Simulation summary

CsZnSb in P6_3/mmc, #194, element: Zn / r2SCAN+rVV10 / principal EFG component V_zz at Zn 11.32 10²¹ V/m² / asymmetry parameter of the electric field gradient at the zinc site 0.00 / C_Q(⁶⁷Zn) 33.39 MHz / highest ν_NQR of ⁶⁷Zn 10.02 MHz
Hf2ZrZnN in Cmcm, #63 / r2SCAN+rVV10 / principal EFG component V_zz at Zn 6.27 10²¹ V/m² / asymmetry parameter of the electric field gradient at the zinc site 0.55 / highest ν_NQR of ⁶⁷Zn 5.26 MHz / C_Q(⁶⁷Zn) 18.48 MHz